Computed values

Task: estimate the r²SCAN+rVV10 result for the (100) face of lithium aluminum oxide (LiAlO₂) [P4₁2₁2, #92].
Answer: semi-local DFT electron affinity (EA) 1.51 eV and ionization potential (semilocal DFT) 6.98 eV

Task: estimate the r²SCAN result for H at an interstitial site in Cu₈Zn₂Si [C2/m, #12].
Answer: binding energy of a single interstitial H atom -0.63 eV, partial atomic volume of a single added H atom 4.1 Å³ and Δμ_tot of the cell upon incorporation of a single H atom 0.00 Bohr magnetons